formula; symmetry; theory; remark; elastic-constant Debye temperature TD [K]
zinc-blende SiGe; F-43m; SevenNet-l3i5 (machine-learned potential); -; 383.1
In3Al2As2Sb3; Imm2; PET-MAD-S 1.6 (machine-learned potential); -; 241.3
ScAlN2; P4/mmm; PET-OMAD-S+D3(BJ) (machine-learned potential); -; 1031
In4SbAs3; P-43m; optB88-vdW; doubtful: the k-mesh, or the interpolation on it, may be too coarse; 188.0
Ga2SbP; P-4m2; PBEsol; -; 317.5
Sc2Al3InN6; C2/m; PET-MAD-S 1.6 (machine-learned potential); -; 871.0
AlGaS3; R3c; LDA; -; 462.0
HfGeSi4N8; I-4; GFN1-xTB (tight binding); -; 520.3
Si4Ge2CSn; Pm; PET-MAD-S 1.6 (machine-learned potential); -; 431.8
InAl4P3As2; Cm; PET-OMat-S (machine-learned potential); -; 401.1
Ti2GeO6; C2; MACE-MPA-0 (machine-learned potential); -; 313.9
CsCl-type TaMo; -; EAM (force field); -; 327.6
CsAlS2; C2/c; r2SCAN; -; 180.0
HfTiWVO8; Pm; MACE-MPA-0 (machine-learned potential); -; 276.7
AlInP2; P-4m2; GFN1-xTB (tight binding); -; 331.7
Sn2SiGeO8; Imm2; MACE-MPA-0+D3(BJ) (machine-learned potential); -; 586.9